{"formula": "SnSi2C3", "sg": "Imm2", "case": "B_C defect (4-fold site), 1 out of 15", "xc": "SevenNet-l3i5+D3(BJ) (machine-learned potential)", "energy of substitution [eV]": 0.63}
{"formula": "ScVC2(10-10) surface", "sg": "R-3m", "case": "3.5 Å thick", "xc": "PBE", "work function φ [eV]": 3.11}
{"formula": "ZrRuN2", "sg": "R-3m", "case": "(11-20) surface, 10.0 Å film", "xc": "PBE+rVV10L", "remark": "doubtful: it includes the strain energy of another functional's geometry", "surface energy γ [J m⁻²]": 3.08}
{"formula": "elemental silver", "case": "Vac_Ag[0] defect, 27-atom host supercell", "xc": "PBE", "mean radial shift ⟨Δr⟩ of the defect's first neighbours (negative if inward) [Å]": -0.033, "maximum host-atom displacement [Å]": 0.033}
{"formula": "TaNbO5(100) surface", "sg": "Pmn21", "case": "7.7 Å thick", "xc": "PBEsol", "remark": "doubtful: it includes the strain energy of another functional's geometry", "surface energy γ [J m⁻²]": 0.78}
{"formula": "ZnHgSTe", "sg": "R3m", "case": "(11-20) surface, 6.5 Å film", "xc": "PBE", "E_vac − E_VBM [eV]": 5.47}
{"formula": "scheelite-type SrMoO4", "sg": "I41/a", "case": "(001) surface, 9.1 Å film", "xc": "HSE06@PBE", "E_vac − E_VBM [eV]": 8.41}
{"formula": "beta-AgMgSb(100) surface", "case": "4.5 Å thick", "xc": "PBE", "average distance from each atom to its closest neighbor [Å]": 2.853, "film thickness measured between the outermost atomic centers [Å]": 2.868, "minimum interatomic distance [Å]": 2.813}
{"formula": "PdAsSe", "case": "film, in (110) orientation,, around 9 angstroms thick, outermost selenium swapped out for tellurium", "xc": "PBEsol", "DOS near EF (about ±0.2 eV) [states/eV per atom]": 0.472}
{"formula": "InGaAlAs3", "sg": "Cm", "case": "(010) surface, 8.3 Å film", "xc": "PBE", "average distance from each atom to its closest neighbor [Å]": 2.501, "film thickness measured between the outermost atomic centers [Å]": 6.866, "minimum interatomic distance [Å]": 2.452}
{"formula": "HgMnO3", "sg": "Pm-3m", "xc": "PBE", "largest local magnetic moment (spin contribution) [Bohr magnetons]": 2.350}
{"formula": "Ta2SiGe", "sg": "Imm2", "case": "Vac_Ge[0] defect, 32-atom host supercell", "xc": "PBE", "DOS near EF (about ±0.4 eV) [states/eV per atom]": 0.506}
{"formula": "PtPdTe4(001) surface", "sg": "P21/c", "case": "13.3 Å thick", "xc": "LDA", "work function φ [eV]": 4.83}
{"formula": "Nb4CN2", "sg": "I-4m2", "xc": "PBEsol", "lattice parameter a [Å]": 4.379, "c-axis length [Å]": 8.693}
{"formula": "SnGeO4", "sg": "P21/m", "xc": "LDA", "volume [Å³/atom]": 11.7}
{"formula": "indium(III) nitride", "case": "film, in (110) orientation,, around 11 angstroms thick, outermost indium swapped out for gallium", "xc": "HSE06@PBE", "CBM depth below vacuum [eV]": 5.35}